{"compound": "low-density amorphous InGaZnO4 (5.53 g/cm³)", "system": "metal with a share of the trapped electrons at an O vacancy holding one H (charge -1; with two electrons trapped on metals)", "method": "r2SCAN", "remark": "such values missed their lab check; a learned potential made the glass; some sites may ionize in a larger cell; some sites include a lasting rearrangement of the glass; most sites are probably less stable than at charge +1", "mean absolute ⁷¹Ga NQCC (C_Q) across 5 sites where that atom is Ga [MHz]": 23.0, "minimum absolute ⁷¹Ga quadrupolar coupling constant C_Q among 5 sites where that atom is Ga [MHz]": 17.4, "⁷¹Ga nuclear quadrupole coupling constant C_Q (largest absolute value, 5 sites with Ga in that position) [MHz]": 29.7, "1σ spread of the ⁷¹Ga NQCC (C_Q, absolute value) across 5 Ga-occupied sites [MHz]": 4.9}
{"compound": "amorphous InGaZnO_x (In/Ga/Zn molar ratio 1/3/2)", "system": "nearest metal to an H on metal at an O vacancy holding two H (charge +2)", "method": "LAK on r²SCAN geometries", "remark": "such values missed their lab check; a learned potential made the glass; some sites include a lasting rearrangement of the glass", "mean absolute ⁷¹Ga NQCC (C_Q) across 7 sites where that atom is Ga [MHz]": 15.1, "minimum absolute ⁷¹Ga quadrupolar coupling constant C_Q among 7 sites where that atom is Ga [MHz]": 7.3, "⁷¹Ga nuclear quadrupole coupling constant C_Q (largest absolute value, 7 sites with Ga in that position) [MHz]": 26.9, "1σ spread of the ⁷¹Ga NQCC (C_Q, absolute value) across 7 Ga-occupied sites [MHz]": 6.5}
{"compound": "amorphous In-Ga oxide (In:Ga = 3:1)", "system": "nearest metal to an H on metal at interstitial H (charge -1)", "method": "HSE06 on r²SCAN geometries", "remark": "such values missed their lab check; a learned potential made the glass; some sites include a lasting rearrangement of the glass; most sites probably have a lower form", "mean absolute ⁷¹Ga NQCC (C_Q) across 8 sites where that atom is Ga [MHz]": 20.5, "minimum absolute ⁷¹Ga quadrupolar coupling constant C_Q among 8 sites where that atom is Ga [MHz]": 10.6, "⁷¹Ga nuclear quadrupole coupling constant C_Q (largest absolute value, 8 sites with Ga in that position) [MHz]": 30.9, "1σ spread of the ⁷¹Ga NQCC (C_Q, absolute value) across 8 Ga-occupied sites [MHz]": 6.6, "mean absolute ⁷¹Ga quadrupolar coupling constant C_Q for the 4 GaO_3H_1 sites [MHz]": 23.4, "mean absolute ⁷¹Ga quadrupolar coupling constant C_Q for the 4 GaO_4H_1 sites [MHz]": 17.6}
{"compound": "amorphous In-Ga-Zn oxide (In:Ga:Zn = 2:1:1)", "system": "metal atom (of those within 4 Å) whose 1s level changes most at an O vacancy (charge +2)", "method": "r2SCAN", "remark": "such values missed their lab check; a learned potential made the glass; most sites include a lasting rearrangement of the glass", "mean absolute ⁷¹Ga NQCC (C_Q) across 5 sites where that atom is Ga [MHz]": 25.6, "minimum absolute ⁷¹Ga quadrupolar coupling constant C_Q among 5 sites where that atom is Ga [MHz]": 12.1, "⁷¹Ga nuclear quadrupole coupling constant C_Q (largest absolute value, 5 sites with Ga in that position) [MHz]": 39.6, "1σ spread of the ⁷¹Ga NQCC (C_Q, absolute value) across 5 Ga-occupied sites [MHz]": 12.5}